Formula, Case, Method, Remark, Result
a-In-Ga-Zn-O (In:Ga:Zn = 1:4:1) containing an H_i defect, "174-atom sample no. 8, Fermi level at the conduction band minimum, against ½H2", DD-PBE0, "a learned potential made the glass; the activation energy is too high, to judge by measurements", lowest formation energy plus long-range migration barrier (charge +1) 1.39 eV
a-In-Ga-Zn-O (In:Ga:Zn = 2:3:1) containing an H_i defect, "174-atom sample no. 3, Fermi level at the conduction band minimum, against ½H2", r2SCAN, "a learned potential made the glass; the activation energy is too high, to judge by measurements", lowest formation energy plus long-range migration barrier (charge +1) 0.29 eV
an O vacancy in amorphous InGaZnO4, "168-atom sample no. 8, Fermi level at the conduction band minimum, against ½O2", r2SCAN, a learned potential made the glass; not checked against measurements; corrected for the glass's own relaxation; a lower path may be missing, lowest formation energy plus long-range migration barrier (charge +2) 3.45 eV
interstitial H in amorphous In-Ga-Zn oxide (In:Ga:Zn = 10:1:1), "177-atom sample no. 1, Fermi level at the conduction band minimum, against ½H2", HSE06, "a learned potential made the glass; the activation energy is too high, to judge by measurements", lowest formation energy plus long-range migration barrier (charge +1) -0.15 eV